Calculated properties

Q: What does DFT (r2SCAN) give for LuTeCl (space group Pmmn, no. 59)?
A: The r2SCAN band gap without spin-orbit coupling is 1.40 eV.

Task: estimate the DFT (r2SCAN) result for Fe3Rh4Ir (space group Pmma, no. 51).
Answer: average Bader charge of Fe 0.67 e, average Bader charge of Rh -0.39 e and average Bader charge of Ir -0.42 e

Task: estimate the DFT (r2SCAN) result for V9Ir (space group C2/m, no. 12).
Answer: intraband plasma frequency 4.73 eV, rms band velocity at the Fermi level 3.15 ×10⁵ m/s, ρ·λ 7.76 ×10⁻¹⁶ Ω m², ħω_p,min 4.43 eV, maximum plasma energy ħω_p 5.15 eV and resistivity scaling figure of merit ρλ for the best axis 7.01 ×10⁻¹⁶ Ω m²

Task: estimate the DFT (r2SCAN) result for Tb2Mn3Si5 (space group P4/mnc, no. 128).
Answer: V/N 15.6 Å³/atom

Task: estimate the r²SCAN+rVV10 result for C8H7Cl2NO (space group P21/c, no. 14).
Answer: nearest-neighbour bond length d(H–N) 1.02 Å, nearest-neighbour bond length d(C–H) 1.08 Å, nearest-neighbour bond length d(C–O) 1.23 Å, nearest-neighbour spacing d(C–C) 1.38 Å and nearest-neighbour bond length d(C–Cl) 1.73 Å

Q: What does r²SCAN+U+rVV10 give for K2Cu2Cl5 (space group Ima2, no. 46)?
A: The ΔH_f is -1.41 eV atom⁻¹.

Q: What does DFT (r2SCAN) give for CaMgB14 (space group Imma, no. 74)?
A: The absolute value of the nuclear quadrupole coupling constant of magnesium is 16.6 MHz and the max. NQR freq. (Mg) is 4.45 MHz.

Q: What does DFT (r2SCAN) give for Ag2PbRhF8 (space group P2/m, no. 10)?
A: The V/N is 14.4 Å³/atom.